Simulation summary

formula & space group & observed & theory & bulk modulus B$_{0}$ [GPa] \\
\hline
TiN & - & bulk modulus = 292 GPa & PBE+D3 & 298 \\
orthorhombic CrAs & Pnma & - & B3LYP & 91 \\
orthorhombic Ca$_{2}$CuO$_{3}$ & Immm & - & r²SCAN+D3, Reuss's bound, as under hydrostatic pressure & 124 \\
NaCl & - & bulk modulus = 23.8 GPa (adiabatic) & r2SCAN meta-GGA & 29 \\